Computed values

| compound | space group | functional | electron effective mass [m_e] |
|---|---|---|---|
| rhombohedral LiLaNBr | No. 160 | HSE06 | 0.39 |